{"compound": "HfRh₄Cu₂Si", "space_group": "P4/mmm", "method": "rMS-RPBEl", "remark": "doubtful: it includes the strain energy of another functional's geometry", "formation energy [eV per atom]": -0.62}
{"compound": "LiZrRhPb", "space_group": "F-43m", "method": "optB88-vdW", "Poisson's ratio (Hill average)": 0.311, "longitudinal speed of sound in a polycrystal [km/s]": 4.319, "transverse speed of sound in a polycrystal [km/s]": 2.262, "elastic Debye temperature [K]": 287.0}
{"compound": "NbAlCo", "space_group": "P6₃/mmc", "method": "r2SCAN+rVV10", "volume [Å³ per atom]": 14.0}
{"compound": "PbWF₆", "space_group": "R-3", "method": "PBEsol", "formation energy [eV per atom]": -2.30}
{"compound": "BAl₃P₃As", "space_group": "P3m1", "method": "r2SCAN", "bulk modulus [GPa]": 93}
{"compound": "palladium monotelluride", "space_group": "Fm-3m", "system": "biaxially strained by +0.5% in the (001) plane", "method": "optB88-vdW", "lowest optical phonon at the zone centre (negative if imaginary) [cm⁻¹]": 127.5}
{"compound": "PdNi₂Sn", "space_group": "P4/mmm", "method": "LDA", "density of states within about 0.2 eV of the Fermi level [states/eV per atom]": 0.593, "mean Fermi velocity [10⁵ m/s]": 1.657}
{"compound": "Sn₈TeO₇", "space_group": "Cm", "method": "mBJ", "hole mass (harmonic mean over directions) [m_e]": 0.844}
{"compound": "CeYAu₄In₂", "space_group": "P4/mmm", "method": "SOGGA11", "remark": "doubtful: it includes the strain energy of another functional's geometry", "formation energy [eV per atom]": -0.58}
{"compound": "boron nitride", "space_group": "R3m", "method": "HSE06+BSE", "binding energy of the lowest direct exciton [eV]": 0.517, "refractive index at 589 nm with excitons": 2.086, "measured": "BN (hBN, P63/mmc): exciton binding energy 149 meV, or 0.149 eV (single crystal, optical absorption and cathodoluminescence); BN (phase not stated): refractive index 2.117 (at 589 nm, cation coordination 4, mean if anisotropic)"}
{"compound": "iridium trioxide", "space_group": "R-3c", "method": "r2SCAN", "density of states within about 0.2 eV of the Fermi level [states/eV per atom]": 0.455}
{"compound": "Ba2ScBiO2Te3", "space_group": "Cm", "method": "MACE-MPA-0 (machine-learned potential)", "volume [Å³ per atom]": 29.3}
{"compound": "AgScF4", "space_group": "P4/mmm", "method": "r2SCAN", "mean electron effective mass [electron masses]": 0.63}
{"compound": "Ge₄SiC₅", "space_group": "Cm", "system": "+1% strain applied along the [010] axis", "method": "GFN1-xTB (tight binding)", "volume [Å³ per atom]": 12.6}
{"compound": "LuInS₃", "space_group": "Cmc2₁", "system": "lattice fixed to that of ScInS₃", "method": "HSE06+D3(BJ)", "calculated smallest direct gap [eV]": 2.963, "median energy of the optical transitions [eV]": 6.894}
{"compound": "indium fluoride", "space_group": "R-3c", "system": "biaxially strained by -1% in the (0001) plane", "method": "PBEsol", "remark": "doubtful: the pseudopotential, basis or grid may have caused an error", "energy relative to the unstrained cell [meV/atom]": 0.442, "mean in-plane stress, positive in tension [GPa]": -0.149}
{"compound": "WSiC₂", "space_group": "P6₃mc", "method": "PET-OMAD-S (machine-learned potential)", "formation energy [eV per atom]": 0.31}
{"compound": "HfZrPtCo", "space_group": "F-43m", "method": "r2SCAN+rVV10", "net magnetic moment [μB per atom]": 0.30}
{"compound": "In5GaSb3As3", "space_group": "Cm", "method": "WC", "remark": "doubtful: it includes the strain energy of another functional's geometry", "formation energy [eV per atom]": -0.12}
{"compound": "C₆H₅NO₃", "space_group": "P2₁/m", "system": "under an applied pressure of 1 GPa", "method": "r2SCAN", "hole mass (harmonic mean over directions) [m_e]": 2.188}
{"compound": "Zr5SnN8", "space_group": "F-43m", "method": "PET-OMAD-S (machine-learned potential)", "longitudinal speed of sound in a polycrystal [km/s]": 7.291, "transverse speed of sound in a polycrystal [km/s]": 3.929, "elastic Debye temperature [K]": 550.3}
{"compound": "In5GaP4Sb2", "space_group": "Pmm2", "system": "+0.8% biaxial strain in the (010) plane", "method": "HSE06", "calculated smallest direct gap [eV]": 0.459}
{"compound": "PbMgSnS₃", "space_group": "P3m1", "method": "MS0", "formation energy [eV per atom]": -0.74}
{"compound": "Tl₂IrBr₅", "space_group": "P4/mmm", "method": "MACE-MPA-0 (machine-learned potential)", "bulk modulus [GPa]": 12}